DFT (r2SCAN) predicts that Pd4AsS7 (P21) has a volume of 19 Å³/atom.
DFT (r2SCAN) gives La5 S5 Se2 (C2/m) a volume of 28 Å³/atom.
r²SCAN+rVV10 gives Ag4Mg13In2GeTe20 (I-4) a volume of 33 Å³/atom.
r²SCAN+rVV10 predicts that NaLi17Cu9Sn9 (P3m1) has a volume of 15 Å³/atom.